Computed values

crystal & case & theory & remark & core-level Co 2p3/2 binding-energy shift (relative to the substrate's own line) [eV] \\
\hline
bare CoSi2(111), ending in a Si-Co-Si trilayer & surface Co atom (bonded to 7 Si, and to O of the adsorbate; 0.5 Å below the adsorbate-free surface's top heavy atom) beside reacted CF3COOH (split into OH (on Co and Si) and C2F3O (on Co and Si)), coverage 0.91 per nm² & PBEsol ΔSCF on r2SCAN+rVV10 geometries & its lab check passed, but had no case like this; other products may be lower & -0.31 \\
pristine cobalt (0001) substrate & surface Co atom (bonded to 9 Co, and to C of the adsorbate; 0.1 Å above the adsorbate-free surface's top heavy atom; one of 6 alike) beside reacted AlMe3 (split into CH3Al (on Co) and 2 × CH3 (on Co)), adsorption density 1.19 nm⁻² & RPBE ΔSCF on r2SCAN+rVV10 geometries & its lab check passed, but had no case like this; other products may be lower; about the mean of a spin-split line & -0.10 \\